Simulation summary

Formula & Case & Theory & Remark & Result \\
\hline
dimer-reconstructed Si(100)-(2×1) surface with each dimer atom capped by one H & etch step (*O)(*Si)(*SiH)SiH + HCl(g) → (*O)(*Si)SiHCl + *SiH2 (HCl breaking the Si-Si dimer bond; O inserted in one of its back bonds), in-plane supercell area: 1.18 nm2 & transition-state theory on rev-vdW-DF2//r²SCAN+rVV10 & r2SCAN+rVV10 missed its lab check on barriers & log10 of the rate per empty site in s⁻¹ for gas-phase reactant at 1 Torr crossing the barrier at 25 °C -15.9; log10 of the rate per empty site in s⁻¹ for gas-phase reactant at 1 Torr crossing the barrier at 250 °C -7.7; log10 of the rate per empty site in s⁻¹ for gas-phase reactant at 1 Torr crossing the barrier at 600 °C -3.2; log10 of the rate coefficient in s⁻¹ for crossing the activation barrier from the adsorbed state, 25 °C -10.8; log10 of the rate coefficient in s⁻¹ for crossing the activation barrier from the adsorbed state, 250 °C -0.8; log10 of the rate coefficient in s⁻¹ for crossing the activation barrier from the adsorbed state, 600 °C 4.5 \\
gas-phase dissociation Zr(NEt2)⁺ (rearranged) → Zr + NEt2⁺ (rearranged) & - & ωB97M-V//ωB97X-D3(BJ) & not checked against measurements; an atom's spin-orbit lowering may be too small & dissociation energy D_0 2.90 eV \\
gaseous ZnH(SMe) & name: hydrido(methanethiolato)zinc & CCSD(T)//ωB97X-D3(BJ) & not checked against measurements & IE_v 8.97 eV; IP_ad 8.82 eV; EA_ad 0.12 eV; vertical detachment energy (VDE) of the anion 0.99 eV \\
gaseous BH2Me & name: methylborane & ωB97M-V without VV10//ωB97X-D3(BJ) & not checked against measurements & isotropic static electronic polarizability 4.43 Å3 \\